Calculated properties

Formula; Case; Functional; Result
zinc oxide; substitutional molybdenum impurity at the zinc site, spin-1/2 center with charge +3, near-Cs symmetry; PBEsol on HSE06 geometries; "total spin population on the Mo atoms 0.73 electrons; total spin population on the O atoms 0.21 electrons; total spin population on the Zn atoms 0.06 electrons"
monoclinic zirconia; substitutional molybdenum impurity at the zirconium site, 0 charge state, S = 1, near-C1 symmetry; HSE06; "total spin population on the Mo atoms 1.63 electrons; total spin population on the O atoms 0.32 electrons; total spin population on the Zr atoms 0.04 electrons"